L12 Pt3Sn, aluminum at the platinum position (AlPt), 1 in 24
functional: DFT-LDA
remark: doubtful: it includes the strain energy of another functional's geometry
substitution energy: -0.52 eV

FeCr2Se4 (#12), (110) surface plane, 17.0 Å film
functional: DFT (PBEsol)
theoretical VBM–CBM gap: 0.00 eV

TaTi2C3 (#164), (10-10) surface plane, 10.7 Å film
functional: optB88-vdW
remark: doubtful: it includes the strain energy of another functional's geometry
γ_surf: 4.01 J/m2

Mo2CoNi4Cu (#123)
functional: r2SCAN meta-GGA
D(E) averaged from about 0.4 eV below to about 0.4 eV above EF: 1.137 states/eV per atom
spin polarization P close to the Fermi level: 42.86 %
largest on-site spin moment: 1.233 μB

Ba3VO5 (I4/mcm), Sr substituting for Ba (10-fold site), 1 in 12
functional: r2SCAN+D3(BJ)
cell spin magnetic moment: 4 μB
largest on-site spin moment: 0.740 μB

RuRh5Al6 (Immm)
functional: r2SCAN meta-GGA
a-axis lattice constant: 4.207 Å
b-axis length: 5.959 Å
lattice parameter c: 12.61 Å
calculated density: 8.168 g/cm^3
average nearest-neighbor distance ⟨dNN⟩: 2.565 Å
min. internuclear distance: 2.555 Å

In8N5P3 (#6)
functional: HISS
D(E) averaged from about 0.4 eV below to about 0.4 eV above EF: 0.041 states/eV per atom

FeCo8Ni3 (#162)
functional: MEAM (force field)
remark: without LO-TO splitting
maximum zone-center phonon frequency (no LO-TO splitting): 309 cm⁻¹